Simulation summary

Q: What does PBE give for monoclinic O3Ru2 (space group No. 15)?
A: The electronic density of states near the Fermi level (within about 0.4 eV) is 0.492 states/eV per atom, the G_VRH is 99.58 GPa and the modulus of elasticity (Hill average) is 263.5 GPa.

Task: estimate the PW91 result for the (010) surface of wolframite InTaO4 (space group P2/c) (5.8 Å film).
Answer: valence band maximum below the vacuum level 7.18 eV

Task: estimate the PBE result for P on the O site (P(O)) (site 2 of 6) in trigonal MgO6Zn5 (space group No. 156) (1 of 18 replaced).
Answer: total spin magnetic moment of the cell 0.998 μ_B and largest atomic spin magnetic moment 0.254 μ_B

As measured, O2Si (phase not stated) has a band gap of 9.0 eV (indirect).
Q: What does PBE give for α-cristobalite O2Si (space group No. 92)?
A: The calculated largest gap near EF is 5.531 eV and the calculated energy gap between occupied and unoccupied states is 5.531 eV.

Task: estimate the rev-vdW-DF2 result for an isolated sheet of monoclinic O3Tl4 (space group No. 11) (2-layer stack).
Answer: electron affinity (EA) 3.75 eV

In the lab, MoO5P (P4/n) shows a = 6.177, c = 4.293 Å.
Q: What does PBEsol give for tetragonal MoO5P (space group No. 85)?
A: The length of lattice vector a is 6.221 angstrom and the c-axis length is 4.192 angstrom.

Task: estimate the PBEsol result for the (10-10) surface of LiAg (space group R-3m) (6.8 Å film).
Answer: work function 3.40 eV

Task: estimate the mBJ result for Ge on the Ga site (Ge(Ga)) in rhombohedral AlGaO3 (space group No. 155) (12.5% Ge substitution).
Answer: total spin magnetic moment of the cell 1 μ_B and largest atomic spin magnetic moment 0.459 μ_B

Q: What does PBE give for orthorhombic ordered In0.5Al0.5As0.5Sb0.5 (space group No. 17)?
A: The length of lattice vector a is 6.184 angstrom, the b-axis lattice constant is 6.197 angstrom and the c-axis length is 6.175 angstrom.

Q: What does PBE give for orthorhombic HfSe4Sn (space group No. 74)?
A: The density ρ is 6.179 g/cm³, the avg. NN distance rNN is 2.706 angstrom, the length of lattice vector a is 7.556 angstrom, the b-axis lattice constant is 7.817 angstrom, the c-axis length is 11.16 angstrom and the average bond length from Hf to its 6 closest atoms is 2.696 angstrom.

Task: estimate the r2SCAN result for monoclinic Ge2MoSi4W2(010) (space group No. 12) (9.1 Å slab).
Answer: avg. NN distance rNN 2.545 angstrom, slab thickness between the outermost nuclei 7.453 angstrom and separation of the closest pair of atoms 2.477 angstrom

Q: What does PBE+D3(BJ) give for monoclinic In6SSe5 (space group No. 8)?
A: The lowest zone-centre optic mode frequency (negative when imaginary) is 38.65 cm-1.

Task: estimate the SevenNet-l3i5 (machine-learned potential) result for tetragonal Fe2GaPrSb (space group No. 107) (remark: doubtful: it relaxed to a cell whose proportions differ from the given one's by over 8%).
Answer: volume per atom 18.9 Å3/atom

Q: What does PBE+D3(BJ) give for 2H-S2V (space group No. 194)?
A: The heat of formation is -0.99 eV per atom.

Q: What does LDA give for rhombohedral C2MoTi(11-20) (space group No. 166) (9.1 Å slab)?
A: The work function is 4.35 eV.

Task: estimate the RPBE result for hexagonal C2SiTi(11-20) (space group No. 186) (4.8 Å slab).
Answer: valence band maximum below the vacuum level 3.75 eV

Q: What does PBEsol give for N on the O site (N(O)) (next to 1 Nb) in B-Nb2O5 (1 of 20 replaced)?
A: The total spin magnetic moment of the cell is 1 μ_B and the largest atomic spin magnetic moment is 0.477 μ_B.

Task: estimate the RPBE result for tetragonal CoIn2Ni (space group No. 123).
Answer: electronic density of states near the Fermi level (within about 0.4 eV) 0.561 states/eV per atom, spin polarisation near the Fermi level -11.09 % and largest atomic spin magnetic moment 0.763 μ_B

Q: What does PBEsol give for monoclinic Al2As4GaIn3P2 (space group No. 6)?
A: The calculated electronic band gap is 0.39 eV.

Q: What does PET-OMat-S (machine-learned potential) give for monoclinic ordered CoAgSi1.5Ge0.5 (space group No. 6) (remark: doubtful: the cell and its end members may not have kept one structure)?
A: The mixing energy relative to CoAgSi2 and CoAgGe2 in the Pmc21 structure is -4.514 meV atom⁻¹.

Q: What does PBEsol give for Cs on the K site (Cs(K)) in tetragonal KNiPS4 (space group No. 136) (1 of 4 replaced)?
A: The length of lattice vector a is 8.287 angstrom, the c-axis length is 11.06 angstrom, the mean dopant–neighbour distance over the 8 closest atoms is 3.552 angstrom and the volume change per atom is 4.000 %.

Q: What does PBE give for trigonal Ba3O9TiZr2 (space group No. 164)?
A: The electron effective mass is 0.66 mₑ.

Task: estimate the PBEsol result for monoclinic GeSiSn(100) (space group No. 12) (H-capped slab of thickness 18.7 Å).
Answer: surface energy referenced to the bulk and molecular H2 0.452 J m-2

Task: estimate the PBEsol result for a sheet of WMoTe4 (space group C2/m) (1 layer) (remark: doubtful: it includes the strain energy of another functional's geometry).
Answer: heat of formation -0.06 eV per atom

Task: estimate the WC result for the (010) surface of Ta3CN2 (space group Amm2) (4.5 Å film) (remark: doubtful: it includes the strain energy of another functional's geometry).
Answer: E_surf 3.90 J m-2

Q: What does r²SCAN+D3(BJ) give for monoclinic SSeSn (space group No. 6)?
A: The average layer-to-layer distance is 6.115 angstrom.

Task: estimate the PET-OMat-S (machine-learned potential) result for neutral As on the Mo site (As(Mo)) in monoclinic ordered W0.5Mo0.5P1.5As0.5 (space group No. 8) (relative to the pure elements, supercell of 36 atoms).
Answer: energy of formation 3.34 eV

Task: estimate the PBEsol result for S on the As site (S(As)) in rhombohedral AsBGaP (space group No. 160) (1 of 7 replaced).
Answer: electronic density of states near the Fermi level (within about 0.4 eV) 0.192 states/eV per atom

Q: What does PBE give for Ga on the Si site (Ga(Si)) in monoclinic GeO6Si2 (space group No. 5) (1 of 8 replaced)?
A: The substitution energy is 5.56 eV.

Task: estimate the PBE result for the (100) surface of TaReSi4 (space group C2/m) (4.0 Å film).
Answer: work function 4.52 eV

Q: What does SCAN give for orthorhombic MoTa2 (space group No. 69)?
A: The calculated electronic band gap is 0.00 eV.

Task: estimate the PBE+D3(BJ) result for the neutral Ga vacancy (V(Ga)) in hexagonal ordered In0.5Ga0.5S (space group No. 187) (relative to the pure elements, supercell of 32 atoms).
Answer: energy of formation 3.14 eV